- Al$_2$GaN$_3$ (#164), under +3.6% shear between [0001] and [1$\bar{1}$00]: rMS-RPBEl energy relative to the unstrained cell 5.412 meV/atom, shear stress 5.219 GPa
- BAl3P3As (Pm): GGA-PBEsol lowest optical phonon at the zone centre (negative if imaginary) 72.13 cm⁻¹
- As$_2$Ge$_2$HfZr (#99): MACE-MPA-0 (machine-learned potential) elastic constant C44 33.64 GPa, Poisson's ratio (Hill average) 0.282, longitudinal speed of sound in a polycrystal 4.749 km/s, transverse speed of sound in a polycrystal 2.619 km/s, elastic Debye temperature 328.4 K
- MgTiO3 (C2/m): LDA hole mass (harmonic mean over directions) 2.427 m_e